RbNaTeCl6 in P312, -2.4% uniaxial strain along [1-100] / DD-RSH-CAM / calculated bandgap energy 5.47 eV